Calculated properties

formula & functional & remark & single-path rate of adatom descent at the step via the hopping mechanism at 25 °C [s⁻¹] & single-path rate of adatom descent at the step via the hopping mechanism at 100 °C [s⁻¹] & single-path rate of adatom descent at the step via the hopping mechanism at 250 °C [s⁻¹] & single-path rate of adatom descent at the step via the hopping mechanism at 400 °C [s⁻¹] \\
\hline
single Cu adatom at an Ge-substituted B-type step of Cu(111), with every second edge atom replaced by Ge & transition-state theory on RPBE with r²SCAN+rVV10's prefactor & the same calculation in r2SCAN+rVV10 missed its lab check on barriers; the added element's arrangement is assumed & 1.4e+07 & 1.5e+08 & 2.4e+09 & 1.1e+10 \\